| compound | system | functional | remark | result |
|---|---|---|---|---|
| monoclinic-phase (P21/c) Hf₀.₅Zr₀.₅O₂ (001) capacitor with shorted O-terminated IrO₂(100) top and bottom electrodes | 8 cation planes thick, ordered alloy, clamped to the polar phase's lattice, twofold axis a along the polar phase's long axis, rutile IrO2 strained to fit the film, abrupt single-domain model | PBEsol with a finer k-mesh on r²SCAN+rVV10 geometries | not checked against measurements; the reference film became distorted at an interface | ΔE vs. the same capacitor with a polar film 1 meV per formula unit |
| short-circuited Ru(0001)/HfO₂(001)/Ru(0001) capacitor with a monoclinic (P21/c) film | 8 cation planes thick, clamped to the polar phase's lattice, twofold axis a along the polar phase's long axis, hcp Ru strained to fit the film, abrupt single-domain model | PBEsol on r²SCAN+rVV10 geometries | not checked against measurements; the electrode is strained by up to 6.4% | ΔE vs. the same capacitor with a polar film -39 meV per formula unit; two-interface and field contribution to the energy versus the polar capacitor 0.13 J/m2 |